compound, symmetry, system, theory, remark, result
Cd2BeO3, Cmc21, "beryllium interstitial, under the most favorable growth conditions for the defect", r2SCAN with HSE06 band edges, further charges may be stable, energy of formation for net charge +1 with the electron chemical potential at the VBM 0.32 eV
MgCuP, Pnma, "magnesium interstitial, under the most favorable growth conditions for the defect", r2SCAN with HSE06 band edges, further charges may be stable, energy of formation for net charge +2 with the electron chemical potential at the VBM 2.71 eV; energy of formation for net charge +1 with the electron chemical potential at the VBM 3.16 eV; energy of formation for net charge 0 with the electron chemical potential at the VBM 3.65 eV
double perovskite Sr2InNbO6, P21/c, "niobium-site tungsten, under the most favorable growth conditions for the defect", r2SCAN with HSE06 band edges, -, energy of formation for net charge +1 with the electron chemical potential at the VBM -3.32 eV; energy of formation for net charge 0 with the electron chemical potential at the VBM 0.89 eV; energy of formation for net charge -1 with the electron chemical potential at the VBM 5.66 eV
HfZr3O8, P1, "Nb on Zr's site, site 1a at 0.53 1.0 0.5, in the growth that favours it most", r2SCAN with HSE06 band edges, -, energy of formation for net charge +1 with the electron chemical potential at the VBM -3.46 eV; energy of formation for net charge 0 with the electron chemical potential at the VBM 0.50 eV; energy of formation for net charge -1 with the electron chemical potential at the VBM 4.89 eV
YVO4, Cmcm, "yttrium interstitial, under the most favorable growth conditions for the defect", r2SCAN with HSE06 band edges, further charges may be stable, energy of formation for net charge +1 with the electron chemical potential at the VBM -1.05 eV
orthorhombic La2TiO5, -, "titanium-site aluminum, under the most favorable growth conditions for the defect", r2SCAN with HSE06 band edges, -, energy of formation for net charge 0 with the electron chemical potential at the VBM 1.68 eV
SrWON2, P1, "tungsten-on-strontium antisite, Wyckoff 1a, (x, y, z) = (0.74, 0.77, 0.75), μ_i fixed by the compound's decomposition products", r2SCAN with HSE06 band edges, further charges may be stable, energy of formation for net charge +2 with the electron chemical potential at the VBM 0.31 eV
BaSr3F8, Pm-3m, "strontium-site vanadium, under the most favorable growth conditions for the defect", r2SCAN with HSE06 band edges, -, energy of formation for net charge -3 with the electron chemical potential at the VBM 26.12 eV